First-principles data

Crystal & Symmetry & Method & Result & experiment \\
\hline
Hf4AlPb & I422, no. 97 & DFT-r2SCAN & electronic density of states near the Fermi level (within about 0.2 eV) 0.553 states/eV per atom & - \\
ordered In0.2Ga0.6Al0.2P & Cm, no. 8 & DFT (LDA) & direction-averaged hole mass m_h (harmonic mean) 0.372 m0; Ga4AlP5–In4AlP5 mixing energy (Imm2 endmembers as reference) 10.47 meV per atom & - \\
SrCuGe2Si & I4mm, no. 107 & DFT-r2SCAN & crystallographic density D_x 5.622 g/cm3; average nearest-neighbor distance 2.608 Å; a-axis lattice constant 4.390 Å; c-axis lattice parameter 9.948 Å; mean distance between the copper site and the 5 closest atoms 2.478 Å & - \\
SrTiF5 & C2/c & DFT-PBEsol & net magnetic moment μ 0.14 Bohr magnetons per atom & - \\
CGe8Si3 & P3m1, no. 156 & DFT-HSE06 & elastic stiffness c33 218.2 GPa; elastic stiffness c44 49.70 GPa; polycrystalline Poisson's ratio ν (Hill average) 0.238; H_V (empirical estimate) 8.254 GPa; longitudinal sound velocity v_l (polycrystalline) 5.858 km s⁻¹; v_t (polycrystal) 3.434 km s⁻¹ & - \\
CaMgRh2N2 & Fmmm, no. 69 & DFT-PBEsol & lowest zone-center optical phonon frequency (negative if imaginary) 78.67 cm⁻¹ & - \\
MgTe & P4_2/mnm, no. 136 & B1WC & computed min. direct gap 3.322 eV & MgTe (zincblende, F-43m): band gap 3.4 eV (direct, low temperature) \\
Zr2PtSi2 & Immm, no. 71 & DFT-PBEsol & electronic density of states near the Fermi level (within about 0.2 eV) 0.554 states/eV per atom; polycrystalline shear modulus in the Voigt-Reuss-Hill approximation 104.4 GPa; E_Hill 261.9 GPa; direction-averaged ω_p 4.118 eV; ρ_0λ averaged over transport directions 13.61 10⁻¹⁶ Ω m²; polycrystalline Poisson's ratio ν (Hill average) 0.254 & - \\